formula, system, theory, remark, dissociation energy at 0 K [eV]
gas-phase dissociation Si(OMe)4⁺ → Si(OMe)3⁺ + OCH3, -, ωB97M-V//ωB97X-D3(BJ), not checked against measurements, 1.68
gas-phase dissociation Ta(allyl)Cl4⁻ → Ta(allyl)Cl3⁻ + Cl, -, ωB97M-V//ωB97X-D3(BJ), not checked against measurements, 3.63
H⁺ elimination from C2H5⁺ in vacuum to yield C2H4, parent molecule: ethyl radical, ωB97M-V//ωB97X-D3(BJ), not checked against measurements, 6.99
unimolecular gas-phase decomposition of the rearranged PdBr2 monocation to PdBr⁺ + Br, -, ωB97M-V//ωB97X-D3(BJ), "not checked against measurements; unsure, as CCSD(T) disagrees; includes a large, rough spin-orbit shift", 1.76
the gas-phase dissociation TaCl3(OEt)⁻ → TaCl2(OEt)⁻ + Cl, -, ωB97M-V//ωB97X-D3(BJ), not checked against measurements; spin-contaminated, 5.12
the gas-phase dissociation Cu(NH2)⁺ → Cu + NH2⁺, -, ωB97M-V//ωB97X-D3(BJ), not checked against measurements, 5.80
"anion fragmentation (Ru(NH2)2⁻ → Ru(NH2) + NH2⁻, gas phase)", -, ωB97M-V//ωB97X-D3(BJ), not checked against measurements; a structure keeps a stray imaginary mode, 3.60
gas-phase fragmentation of the SnH2(CO)⁻ anion to SnH2⁻ and neutral CO, -, ωB97M-V//ωB97X-D3(BJ), not checked against measurements, -0.04
gas-phase dissociation C4F10⁻ (much stretched) → n-C3F7⁻ + CF3, parent molecule: decafluorobutane, ωB97M-V//ωB97X-D3(BJ), not checked against measurements, 1.92
TiF⁺ formation from gaseous TiFCl⁺ by neutral loss of Cl, -, ωB97M-V//ωB97X-D3(BJ), not checked against measurements, 3.82
unimolecular gas-phase decomposition of the rearranged CoS2 monocation to CoS⁺ + S, -, ωB97M-V//ωB97X-D3(BJ), not checked against measurements; a ground state's spin is unsure, 4.05
Br⁺ elimination from RuBr2(CO)3⁺ in vacuum to yield RuBr(CO)3, -, ωB97M-V//ωB97X-D3(BJ), not checked against measurements, 5.20